DFT results

PET-OMat-S (machine-learned potential) run on Cs2SnGeI4Br2 (space group Pmmm), 2 + 2 superlattice finished: formation energy per atom = -1.07 eV per atom
HSE06 run on LiScS2 (space group P-6m2) finished: calculated E_gap = 1.99 eV
PBEsol run on orthorhombic FeSeS (space group No. 18), 2 + 2 superlattice finished: formation energy per atom = -0.55 eV per atom
PBEsol run on In2PSb (space group P-4m2) finished: V/N = 29.8 Å^3/atom
PET-OMat-S (machine-learned potential) run on HfSeTe, 2D sheet (remark: doubtful: it includes the strain energy of another functional's geometry) finished: formation energy per atom = -1.08 eV per atom
PET-OMat-S (machine-learned potential) run on AlGaN2 (space group P-3m1), 2 + 2 superlattice finished: V/N = 10.8 Å^3/atom
PET-OMat-S (machine-learned potential) run on trigonal RhNiCu (space group No. 156) finished: formation energy per atom = 0.07 eV per atom
SevenNet-0+D3(BJ) (machine-learned potential) run on MgCdHg2Te4 (space group Pm), 1 + 1 superlattice finished: formation energy per atom = -0.34 eV per atom
LAK run on rhombohedral Ni2SeS (space group No. 160), 1 + 1 superlattice (remark: doubtful: it includes the strain energy of another functional's geometry) finished: formation energy per atom = -0.32 eV per atom
PBEsol run on orthorhombic ZnCdSeTe (space group No. 25), 1 + 1 superlattice finished: V/N = 27.8 Å^3/atom
PET-OMat-S (machine-learned potential) run on orthorhombic Co2NiPtGe2Si2 (space group No. 25), 1 + 1 superlattice (remark: doubtful) finished: elastic constant C44 = 87.78 GPa, Hill-averaged Poisson ratio = 0.349
HSE06 run on InTe, 2D sheet, two layers, parallel, Te over In (remark: doubtful) finished: electron affinity (EA) = 3.78 eV
PBEsol run on tetragonal Sr2HfTaO6 (space group No. 123), 2 + 2 superlattice finished: density of states N(E) averaged over approximately EF ± 0.4 eV = 0.125 states/eV per atom
PBE+D3(BJ) run on TaSe2, sheet, two layers, turned 180°, Se over Ta finished: density of states N(E) averaged over approximately EF ± 0.2 eV = 0.803 states/eV per atom, binding energy per unit area between the two layers = 0.531 J/m2
HSE06@PBE run on SnGeC2 (space group P63mc) finished: calculated E_gap = 2.05 eV
PBE+D3(BJ) run on SnSSe, 2D sheet, two layers, turned 180°, Se over S finished: binding energy per unit area between the two layers = 0.192 J/m2
PET-OMAD-S (machine-learned potential) run on K2SnGeSb2 (space group P3m1), 2 + 2 superlattice finished: V/N = 33.4 Å^3/atom
LDA run on PtO2, 2D sheet, two layers, turned 180°, O over a deeper O finished: binding energy per unit area between the two layers = 0.211 J/m2
PBE run on LaYCl6 (space group P-6) (remark: doubtful: it includes the strain energy of another functional's geometry) finished: formation energy per atom = -2.36 eV per atom
PBE+D3(BJ) run on Bi2Te3, 2D sheet, two layers, parallel, Te over a deeper Te finished: calculated direct gap Eg,dir = 0.584 eV
PBEsol run on hexagonal Li2Ag3Au3 (space group No. 187), 1 + 1 superlattice finished: V/N = 15.9 Å^3/atom
SCAN run on tetragonal CoNiSi2Ge2 (space group No. 99), 1 + 1 superlattice finished: density of states N(E) averaged over approximately EF ± 0.4 eV = 0.245 states/eV per atom
SevenNet-0 (machine-learned potential) run on orthorhombic Ta3Nb3As2P4 (space group No. 25), 2 + 2 superlattice finished: formation energy per atom = -0.79 eV per atom
PBEsol run on monoclinic Hf3ZrC2N2 (space group No. 6) finished: formation energy per atom = -1.55 eV per atom
MACE-MPA-0 (machine-learned potential) run on CdZnTe2 (space group P3m1) finished: V/N = 33.2 Å^3/atom
PBEsol run on monoclinic ZrTiSi2 (space group No. 11), 2 + 2 superlattice finished: formation energy per atom = -0.91 eV per atom
PBE run on rhombohedral BaSrCa2N2Cl2 (space group No. 160), 1 + 1 superlattice finished: bulk elastic modulus = 50 GPa
PBEsol run on FeHgSb2 (space group P-3m1) finished: density of states N(E) averaged over approximately EF ± 0.4 eV = 0.794 states/eV per atom, spin polarization near EF = -53.64 %, highest spin magnetic moment among all atomic sites = 1.325 μ_B
PBE run on rhombohedral Li2TaNbO6 (space group No. 146), 2 + 2 superlattice finished: calculated E_gap = 3.49 eV
r2SCAN run on Hf2C (space group P42/mnm) finished: calculated E_gap = 0.00 eV
HSE06@PBE run on Bi2Se2Te, 2D sheet, two layers, parallel, Se over Se finished: ionization potential (IP) = 5.95 eV
rev-vdW-DF2 run on monoclinic Sn4SSe3 (space group No. 6) finished: V/N = 26.8 Å^3/atom